Calculated properties

Q: What does DFT (r2SCAN) give for an O atom (bonded to 1 Ga and 2 Zn; 3.80 Å from the defect) at interstitial H (charge -1; as H on metal; nearest metals Ga at 1.6 Å, In at 2.3 Å, Zn at 2.7 Å, Ga at 3.0 Å and Ga at 3.0 Å) in low-density a-InGaZnO₄ (ρ = 4.75 g/cm³) (remark: not checked against measurements; a learned potential made the glass; usually not the lowest form at this charge; includes a lasting rearrangement of the glass; without the cell's charged background, about 0.2 eV higher per unit of positive charge; with the core hole its sign may differ)?
A: The initial-state contribution to the O 1s binding energy shift from the average over O atoms in the defect-free film is -0.59 eV and the initial-state chemical shift of the O 1s XPS binding energy from the same atom's defect-free value is 0.10 eV.